Computed values

GGA-PBE gives TaNbTe8 (P422) (remark: doubtful: the cell and its end members may not have kept one structure) a TaTe4–NbTe4 mixing energy (P4/mcc endmembers as reference) of -0.653 meV atom⁻¹.